| Formula | Symmetry | Case | Method | Remark | Result |
|---|---|---|---|---|---|
| bare copper(111) | - | reaction RuO4 → RuO4* (between the inhibitors) at a full inhibitor layer of trichloro(propyl)silane (bound by Si(nPr)Cl3 → SiC3H7Cl2* + Cl*; 2.0 per nm²), 1.48 nm² supercell, gas pressure 10 Pa | transition-state theory on rev-vdW-DF2//r²SCAN+rVV10 | not checked against measurements; from a constrained structure, not a true saddle; the inhibitors move aside, over an unknown barrier; the top may be a constrained point on the way into the layer; with estimated vibrations | log10 of the net rate per site in s⁻¹, ignoring competing reactions (150 °C) 1.8; log10 of the net rate per site in s⁻¹, ignoring competing reactions (250 °C) 1.5; log10 of the net rate per site in s⁻¹, ignoring competing reactions (350 °C) 1.4 |
| reaction TaCp(CO)4* → Ta(cyclo[CCHCHCHCH])(CO)4* + H* on Si-terminated TaSi2(10-12) | - | - | RPBE//rev-vdW-DF2 | this method puts whole depositions too far uphill; the surface itself rearranges | reaction energy (each species adsorbed separately) -0.23 eV |
| Nb segregated to the coincidence interface between Mo(110) and N-terminated wurtzite AlN(000-1) | - | one impurity atom per 0.84 nm², near-coincidence match of 6:5 surface cells, in-plane rotation 19.5°, misfit accommodated by straining AlN 1.4% and -0.6% | DFT (PBEsol) | the same calculation in r2SCAN missed its lab check; an idealized interface, with no sites tried inside the AlN; includes a transfer of charge that parted faces wouldn't have | Rice-Wang change in the work of separation per solute atom (negative if embrittling) (solute on the AlN fracture surface) -3.91 eV |
| gas-phase proton-transfer reaction Rh(CH2CHCH2)3 + HCOOH → Rh(CH2CHCH2)2(HCOO) + CH3CHCH2 | - | - | ωB97X-D3(BJ) | - | activation entropy at 298 K and 1 bar (from separated reactants, singlet path) -174.4 J/(mol K); zero-point contribution to the activation enthalpy (from separated reactants, singlet path) -7.5 kJ/mol |
| p(2×1)-O/Mo(110) (0.5 ML, threefold hollow) | - | Ru atom (in C6H8Ru; bonded to 4 C, and to O and 3 Mo of the surface) of reacted (benzene)(1,3-cyclohexadiene)ruthenium (split into C6H8Ru (on Mo and O) and C6H6 (with no bond to the surface)), surface coverage 0.89 nm⁻² | r²SCAN ΔSCF on r²SCAN+rVV10 geometries | not checked against measurements; other products may be lower; less sure for a transition metal in a compound | core-level Ru 3d5/2 binding-energy shift (relative to Ru bonded to 10 C in gaseous Ru(C6H6)(chd), after adding the adsorbate-free surface's work function) -0.64 eV; initial-state part of the Ru 3d5/2 shift (relative to Ru bonded to 10 C in gaseous Ru(C6H6)(chd), after adding the adsorbate-free surface's work function) 1.94 eV; final-state (screening) part of the Ru 3d5/2 shift (relative to Ru bonded to 10 C in gaseous Ru(C6H6)(chd), after adding the adsorbate-free surface's work function) -2.58 eV |
| beta-Si3N4 | P63/m | Al on Si's site next to C on N's site, charge +1, spin 1/2, on the N site with 3 Si at a mean 1.73 Å, about C1 symmetry, nucleus: Al with 3 N at 1.78 to 1.79 Å and 1 C at 2.26 Å, part of the defect, 2.26 Å from the atom with the most spin | r²SCAN on HSE06 geometries | - | quadrupole coupling eQVzz/h of ²⁷Al 21.1 MHz; net spin on the atom (in its Voronoi cell) 0.060 electrons |
| scission of CH2CC* into CHCC* and H* on the (011) face of IrSi terminated by Si (axes b < a < c) | - | - | rev-vdW-DF2 | this method missed its lab check | activation barrier from the adsorbed reactant 1.27 eV |
| an adlayer of Al(CH3) on Al/Rh-terminated RhAl(110) | - | 1.01 nm² cell | optB88-vdW//rev-vdW-DF2 | not checked against measurements; at best metastable in rev-vdW-DF2; a forced packing, past saturation | mean formation energy per adsorbate (10.9 per nm², against Al(s), CH4(g) and H2(g)) 0.01 eV; mean formation energy per adsorbate (11.9 per nm², against Al(s), CH4(g) and H2(g)) 0.37 eV |
| gaseous CrCl | - | name: chromium monochloride | ωB97M-V without VV10//ωB97X-D3(BJ) | not checked against measurements | mean static electronic polarizability 8.72 Å³ |
| tetragonal polymorph of ZrO2 (P42/nmc) with 3.12% of its cation sites taken by Zn and 3.12% by W | - | zero pressure, one Zr30ZnWO64 SQS | HSE06 hybrid DFT | the same calculation in r2SCAN+rVV10 missed its lab check; the tetragonal cell is distorted, and is tetragonal only on average | mean static permittivity (at fixed strain) 58.8; lowest principal static permittivity (at fixed strain) 19.1; middle principal static permittivity (at fixed strain) 73.8; highest principal static permittivity (at fixed strain) 83.6 |
| wurtzite GaN with Sr on 25% of the cation sites and Hf on 25% of the cation sites | - | stress-free, one quasi-random Ga24Sr12Hf12N48 cell, single domain | DFT (PBEsol) | not checked against measurements | piezoelectric constant e33 1.63 C/m²; piezoelectric constant e31 -0.45 C/m²; piezoelectric constant e15 -0.28 C/m²; piezoelectric constant e31,f of a clamped film -1.43 C/m² |
| interstitial H in amorphous In-Zn-O with an In/Zn atomic ratio of 1/5 | - | simulation cell of 150 atoms, sample ID 1 | HSE06 + transition-state theory with r²SCAN prefactors | a learned potential made the glass; the activation energy is too high, to judge by measurements | activation energy of the defect's diffusivity (charge +1, 100 to 400 °C) 1.25 eV; log10 of the diffusivity's Arrhenius prefactor in cm²/s (charge +1, 100 to 400 °C) -0.9 |